First-principles data

the reaction OC(O)CC(O)O* → OC(O)CCO* + O* on Ir(100)
functional: harmonic transition-state theory on rev-vdW-DF2
remark: this method missed its lab check on barriers; the saddle has no imaginary mode on a rigid slab
log10 kf(200 °C) in s⁻¹: 5.9
log10 kf(300 °C) in s⁻¹: 7.3
log10 kf(400 °C) in s⁻¹: 8.3
log10(k_rev/s⁻¹) at 300 °C, per site at unit coverages: 9.6

reaction Ru(dmpd)2* + O* → Ru(CH3C(CH2)CC(CH2)CH3)(dmpd)* + OH* on Ru(10-11), dmpd: 2,4-dimethylpentadienyl
functional: harmonic transition-state theory on rev-vdW-DF2
remark: this method missed its lab check on barriers
base-10 logarithm of the per-site forward rate constant in s⁻¹ at 200 °C and unit coverages: 5.0
base-10 logarithm of the per-site forward rate constant in s⁻¹ at 300 °C and unit coverages: 6.5
base-10 logarithm of the per-site forward rate constant in s⁻¹ at 400 °C and unit coverages: 7.5

elementary step CH₃F* → CH₃* + F* at the Al/Ru-terminated (110) surface of RuAl
functional: harmonic transition-state theory on r2SCAN+rVV10//rev-vdW-DF2
remark: the same calculation in rev-vdW-DF2 missed its lab check on barriers; the saddle is mainly another motion than the bond's breaking; the slab's lower magnetic state isn't used; further bonds break past the saddle
log10 kf(200 °C) in s⁻¹: 7.7
log10 kf(300 °C) in s⁻¹: 8.5
log10 kf(400 °C) in s⁻¹: 9.0
log10(k_rev/s⁻¹) at 300 °C, per site at unit coverages: -4.8
log10 γ at 300 °C, γ = reaction probability per gas-surface collision: -3.0

the reaction BH3* → BH2* + H* on Mo(110) precovered with 10.7 O per nm², 1.12 nm² cell
functional: harmonic transition-state theory on rev-vdW-DF2
remark: this method missed its lab check on clean surfaces' barriers; the layer rearranges into a higher form than its reference, and a lower one may exist; the layer has a lower arrangement that the search missed
log10 kf(200 °C) in s⁻¹: 12.0
log10 kf(300 °C) in s⁻¹: 12.2
log10 kf(400 °C) in s⁻¹: 12.3

MoI₄* dissociation into MoI₃* and I* on Si-terminated Mo₃Si(110) with 7.4 preadsorbed Cl atoms per nm², slab cell with a surface area of 1.35 nm²
functional: harmonic transition-state theory on RPBE//rev-vdW-DF2
remark: the layer rearranges into a higher form than its reference, and a lower one may exist; may be too fast, as any rise to the separated fragments isn't counted; the reactant is unbound in this method, so this means little
log10 kf(200 °C) in s⁻¹: 9.3
log10 kf(300 °C) in s⁻¹: 9.9
log10 kf(400 °C) in s⁻¹: 10.2

reaction AlH(CH3)2* → Al(CH3)2* + H* on Al-terminated γ-TiAl(110) precovered with 7.3 Br per nm², slab cell with a surface area of 1.37 nm²
functional: harmonic transition-state theory on optB88-vdW//rev-vdW-DF2
remark: the same calculation in rev-vdW-DF2 missed its lab check on clean surfaces' barriers; the surface itself rearranges; the layer has a lower arrangement that the search missed; the barrier may be too high, as the path starts above the reactants' lowest state; the saddle has no imaginary mode on a rigid slab; may include a further rebuilding of the surface
log10 kf(200 °C) in s⁻¹: 0.5
log10 kf(300 °C) in s⁻¹: 2.6
log10 kf(400 °C) in s⁻¹: 4.0

reaction Co(iPr-amd)2* → Co(iPr-amd)* + iPr-amd* on Co/Si-terminated CoSi(100) precovered with 5.1 Cl per nm², 1.56 nm² cell, iPr-amd: N,N'-diisopropylacetamidinate
functional: harmonic transition-state theory on r2SCAN+rVV10//rev-vdW-DF2
remark: the same calculation in rev-vdW-DF2 missed its lab check on clean surfaces' barriers; the energy of spin polarization is rev-vdW-DF2's; includes a transfer of charge that depends on the cell, and is probably overstated; the surface itself rearranges; the layer rearranges into a higher form than its reference, and a lower one may exist; a lower path may have been missed; no saddle was found on the path; the slab's lower magnetic state isn't used; may be too fast, as any rise to the separated fragments isn't counted; may be off by tenths of an eV, from the treatment of spin; may be bound too weakly, as this method favours another spin
log10 kf(200 °C) in s⁻¹: -9.5
log10 kf(300 °C) in s⁻¹: -6.5
log10 kf(400 °C) in s⁻¹: -4.4

the reaction CF3* → CF2* + F* on Rh(100)
functional: harmonic transition-state theory on r2SCAN+rVV10//rev-vdW-DF2
remark: the same calculation in rev-vdW-DF2 missed its lab check on barriers
log10 kf(200 °C) in s⁻¹: 9.3
log10 kf(300 °C) in s⁻¹: 10.0
log10 kf(400 °C) in s⁻¹: 10.4
log10(k_rev/s⁻¹) at 300 °C, per site at unit coverages: 3.9

reaction Ni(CH3CH(CH3)NCHCHNC(CH3)CH3)(iPr-dad)* → Ni(iPr-dad)* + CH3CH(CH3)NCHCHNC(CH3)CH3* on Ni(111), iPr-dad: 1,4-diisopropyl-1,4-diazabutadiene
functional: harmonic transition-state theory on rev-vdW-DF2
remark: this method missed its lab check on barriers; close to its periodic image, so may depend on the cell's size; the saddle has no imaginary mode on a rigid slab
log10 kf(200 °C) in s⁻¹: 0.6
log10 kf(300 °C) in s⁻¹: 2.8
log10 kf(400 °C) in s⁻¹: 4.3

reaction SiClN(C(CH₃)(NCH(CH₃)₂))(CH(CH₃)₂)* → SiN(C(CH₃)(NCH(CH₃)₂))(CH(CH₃)₂)* + Cl* on Ni/Si-terminated NiSi(010) (axes b < a < c)
functional: harmonic transition-state theory on rev-vdW-DF2
remark: this method missed its lab check on barriers
log10 kf(200 °C) in s⁻¹: 7.4
log10 kf(300 °C) in s⁻¹: 8.4
log10 kf(400 °C) in s⁻¹: 9.0

HF(ads) → F(ads) + H(ads) on NbSi₂(101̄2) (Si termination) with 16.3 F nm⁻² preadsorbed, slab cell with a surface area of 1.53 nm²
functional: harmonic transition-state theory on r2SCAN+rVV10//rev-vdW-DF2
remark: the same calculation in rev-vdW-DF2 missed its lab check on clean surfaces' barriers; the surface itself rearranges; the layer has a lower arrangement that the search missed; the barrier may be too high, as the path starts above the reactants' lowest state; the layer rearranges into a higher form than its reference, and a lower one may exist; may include a further rebuilding of the surface
log10 kf(200 °C) in s⁻¹: -0.6
log10 kf(300 °C) in s⁻¹: 1.5
log10 kf(400 °C) in s⁻¹: 3.0

reaction Ni(acac)2* → Ni(CH3C(O)CC(CH3)O)(acac)* + H* on Al/Ni-terminated NiAl(110) precovered with 3.0 C2H5 per nm², 1.64 nm² cell, acac: acetylacetonate
functional: harmonic transition-state theory on RPBE//rev-vdW-DF2
remark: may be too fast, as any rise to the separated fragments isn't counted; the reactant is unbound in this method, so this means little
log10 kf(200 °C) in s⁻¹: -15.0
log10 kf(300 °C) in s⁻¹: -10.5
log10 kf(400 °C) in s⁻¹: -7.2